Calculated properties

## 6-cation-layer unsupported (101) slab of anatase TiO₂ (space group I41/amd), (2×1) surface supercell, unpassivated, 1 Ba_Ti + 1 V_O per 39 Å², dopants in the top cation layer
PBEsol on r2SCAN+rVV10 geometries results
remark: not checked against measurements
solution energy (taking up rock-salt BaO and giving off rutile TiO2): -0.555 eV per Ba
change on doping in the vacuum-level step (face near the dopants minus far face): -2.42 eV

## free-standing (-111) slab of monoclinic (P21/c) ZrO₂ with 6 cation layers, bare slab, 1 Ba_Zr + 1 V_O per 44 Å² cell, Ba in the middle layers
r2SCAN on r2SCAN+rVV10 geometries results
remark: not checked against measurements
solution energy (taking up rock-salt BaO and giving off monoclinic ZrO2): 1.803 eV per Ba
magnitude of the change on doping in the vacuum-level step: 0.25 eV